InGaZnO4 (amorphous, quench rate = 270 K/ps), 17 non-hydroxyl O atoms (those within 4 Å of the defect) at an O vacancy holding two H (charge +2; as one H on metal and a hydroxyl; the missing O was bonded to 2 In and 2 Ga; nearest metals Ga at 1.8 Å, In at 2.0 Å, Ga at 2.4 Å, In at 2.6 Å and In at 3.7 Å)
functional: DFT-r2SCAN
remark: not checked against measurements; a learned potential made the glass; without the cell's charged background, about 0.2 eV higher per unit of positive charge
initial-state contribution to the mean oxygen 1s binding-energy shift from the same atoms in the absence of the defect: 0.30 eV